{"formula": "B2 FeCo", "sg": "Pm-3m", "xc": "r2SCAN", "density of states within about 0.2 eV of the Fermi level [states/eV per atom]": 0.321, "mean Fermi velocity [10⁵ m/s]": 6.999, "spin polarisation near the Fermi level [%]": -19.29, "largest spin moment on one atom [μB]": 3.077, "experiment": "ordered moment 3 μB (B2, for Fe, ordered alloy, approximate value, polarised neutron diffraction)"}
{"formula": "Cd5Ga3", "sg": "Pmmm", "case": "+1% biaxial strain in the (010) plane", "xc": "vdW-DF-C09", "remark": "doubtful", "density of states within about 0.2 eV of the Fermi level [states/eV per atom]": 0.333}
{"formula": "C4Pt4SrY", "sg": "F222", "xc": "PBEsol", "density of states within about 0.2 eV of the Fermi level [states/eV per atom]": 0.448}
{"formula": "CaFeO6PbSr", "sg": "F-43m", "xc": "PBE", "remark": "doubtful", "density of states within about 0.2 eV of the Fermi level [states/eV per atom]": 0.195, "spin polarisation near the Fermi level [%]": -53.69}
{"formula": "C2CrTa", "sg": "P-6m2", "case": "external pressure of 5 GPa", "xc": "RPBE+SOC", "density of states within about 0.2 eV of the Fermi level [states/eV per atom]": 0.650, "mean Fermi velocity [10⁵ m/s]": 3.578}
{"formula": "NVZr2", "sg": "P6_3/mmc", "xc": "PBE", "density of states within about 0.2 eV of the Fermi level [states/eV per atom]": 0.970, "spin polarisation near the Fermi level [%]": 28.49, "largest spin moment on one atom [μB]": 1.179}
{"formula": "Ti2HgC2", "sg": "P4mm", "case": "-1.5% uniaxial strain along [110]", "xc": "PBE", "density of states within about 0.2 eV of the Fermi level [states/eV per atom]": 0.270, "energy relative to the unstrained cell [meV/atom]": 2.668, "uniaxial stress, positive in tension [GPa]": -3.371}
{"formula": "In3SbTe6", "sg": "R3m", "xc": "r2SCAN+rVV10", "density of states within about 0.2 eV of the Fermi level [states/eV per atom]": 0.204}
{"formula": "NiCu4", "sg": "C2/m", "case": "-1.5% biaxial strain in the (001) plane", "xc": "WC", "density of states within about 0.2 eV of the Fermi level [states/eV per atom]": 0.442, "energy relative to the unstrained cell [meV/atom]": 3.538, "mean in-plane stress, positive in tension [GPa]": -3.849}
{"formula": "CuS", "sg": "P4_2/mmc", "case": "external pressure of 5 GPa", "xc": "PBE", "density of states within about 0.2 eV of the Fermi level [states/eV per atom]": 0.380, "mean Fermi velocity [10⁵ m/s]": 6.361}
{"formula": "S2Se2SnV", "sg": "P3m1", "case": "-1.5% [1-100] uniaxial strain", "xc": "PBE+D3(BJ)", "density of states within about 0.2 eV of the Fermi level [states/eV per atom]": 0.360, "spin polarisation near the Fermi level [%]": 74.50, "largest spin moment on one atom [μB]": 1.160, "energy relative to the unstrained cell [meV/atom]": 1.388, "uniaxial stress, positive in tension [GPa]": -1.391}
{"formula": "S6SnTaTi", "sg": "P3m1", "case": "external pressure of 4 GPa", "xc": "PBE+D3(BJ)", "density of states within about 0.2 eV of the Fermi level [states/eV per atom]": 0.260}
{"formula": "NbO4V", "sg": "Cmmm", "case": "ε_biax = -1% in the (010) plane", "xc": "PBE", "density of states within about 0.2 eV of the Fermi level [states/eV per atom]": 0.553, "spin polarisation near the Fermi level [%]": 81.62, "largest spin moment on one atom [μB]": 1.448}
{"formula": "Ni2InSn", "sg": "P4mm", "case": "at 4 GPa", "xc": "LDA", "density of states within about 0.2 eV of the Fermi level [states/eV per atom]": 0.382, "mean Fermi velocity [10⁵ m/s]": 6.086}
{"formula": "AlRu", "sg": "P2_13", "case": "constrained to the RuSi lattice", "xc": "r2SCAN", "density of states within about 0.2 eV of the Fermi level [states/eV per atom]": 0.644}
{"formula": "BInPSb", "sg": "Pmm2", "xc": "LDA", "density of states within about 0.2 eV of the Fermi level [states/eV per atom]": 0.425, "mean Fermi velocity [10⁵ m/s]": 7.040}
{"formula": "SbScSeTe2", "sg": "R3m", "xc": "PBE+D3(BJ)", "remark": "doubtful", "density of states within about 0.2 eV of the Fermi level [states/eV per atom]": 0.021}
{"formula": "Pb3Si", "sg": "R3m", "case": "constrained to the Sn3Si lattice", "xc": "optB88-vdW", "density of states within about 0.2 eV of the Fermi level [states/eV per atom]": 0.213}
{"formula": "CNSiZr", "sg": "P4/mmm", "xc": "r2SCAN", "density of states within about 0.2 eV of the Fermi level [states/eV per atom]": 0.158, "mean Fermi velocity [10⁵ m/s]": 11.13, "shear modulus (Hill average) [GPa]": 155.2, "Young's modulus (Hill average) [GPa]": 374.1, "elastic constant C11 [GPa]": 595.4, "elastic constant C12 [GPa]": 60.75}
{"formula": "AuITe2", "sg": "Pmma", "case": "shear strain of +3% between the [010] and [100] directions", "xc": "r2SCAN", "remark": "doubtful", "density of states within about 0.2 eV of the Fermi level [states/eV per atom]": 0.101}
{"formula": "BrKNi2P", "sg": "I4mm", "case": "external pressure of 1 GPa", "xc": "TPSS", "density of states within about 0.2 eV of the Fermi level [states/eV per atom]": 0.678}
{"formula": "GeIn2S2Te2", "sg": "I-4m2", "xc": "PBEsol", "density of states within about 0.2 eV of the Fermi level [states/eV per atom]": 0.309}
{"formula": "B4CrMo2Ti", "sg": "Amm2", "case": "ε_biax = -1% in the (100) plane", "xc": "PBEsol", "density of states within about 0.2 eV of the Fermi level [states/eV per atom]": 0.554}
{"formula": "CrMo2N4Ti", "sg": "P3m1", "case": "external pressure of 2.5 GPa", "xc": "LDA", "density of states within about 0.2 eV of the Fermi level [states/eV per atom]": 0.464}
{"formula": "HfMo2N4W", "sg": "C2/m", "case": "ε_biax = +2% in the (001) plane", "xc": "PBE", "density of states within about 0.2 eV of the Fermi level [states/eV per atom]": 0.382, "energy relative to the unstrained cell [meV/atom]": 17.74, "mean in-plane stress, positive in tension [GPa]": 13.19}
{"formula": "Ga4N3Sb", "sg": "P3m1", "case": "external pressure of 2 GPa", "xc": "LAK", "density of states within about 0.2 eV of the Fermi level [states/eV per atom]": 0.130}
{"formula": "SbNiS3", "sg": "C2/m", "xc": "rVV10", "density of states within about 0.2 eV of the Fermi level [states/eV per atom]": 0.490, "shear modulus (Hill average) [GPa]": 13.47, "Young's modulus (Hill average) [GPa]": 37.64, "Poisson's ratio (Hill average)": 0.397, "longitudinal speed of sound in a polycrystal [km/s]": 4.170, "transverse speed of sound in a polycrystal [km/s]": 1.722}
{"formula": "AuGaIN", "sg": "R3m", "xc": "rev-vdW-DF2", "density of states within about 0.2 eV of the Fermi level [states/eV per atom]": 0.338, "mean Fermi velocity [10⁵ m/s]": 6.076}
{"formula": "MoNbW2", "sg": "Cmm2", "case": "ε_biax = -1% in the (010) plane", "xc": "PBEsol", "density of states within about 0.2 eV of the Fermi level [states/eV per atom]": 0.411, "mean Fermi velocity [10⁵ m/s]": 7.499, "energy relative to the unstrained cell [meV/atom]": 4.898, "mean in-plane stress, positive in tension [GPa]": -4.792}
{"formula": "Al6Cu2Rh", "sg": "C2/m", "xc": "PBE", "remark": "doubtful", "density of states within about 0.2 eV of the Fermi level [states/eV per atom]": 0.288}
{"formula": "TaW", "sg": "P2_1/m", "xc": "r2SCAN", "density of states within about 0.2 eV of the Fermi level [states/eV per atom]": 0.743, "mean Fermi velocity [10⁵ m/s]": 5.629}
{"formula": "Co2Fe2NiPt", "sg": "P4mm", "xc": "SCAN", "remark": "doubtful: the k-mesh, or the interpolation on it, may be too coarse", "density of states within about 0.2 eV of the Fermi level [states/eV per atom]": 0.541, "spin polarisation near the Fermi level [%]": -50.65}